Calculated properties

the reaction CH3CH2OH* → CH3CHOH* + H* on Mo(110) precovered with 2.3 acac per nm², 1.75 nm² cell, acac: acetylacetonate by RPBE//rev-vdW-DF2 (remark: not checked against measurements; the layer has a lower arrangement that the search missed) -> energy of reaction with all species adsorbed separately 0.48 eV